rev-vdW-DF2 predicts that rock-salt ScN (Fm-3m) has a longitudinal speed of sound in a polycrystal of 9.925 km/s, a transverse speed of sound in a polycrystal of 6.149 km/s and an elastic Debye temperature of 898.5 K. Experiment gives ScN (Fm-3m) a Debye temperature of 721 K.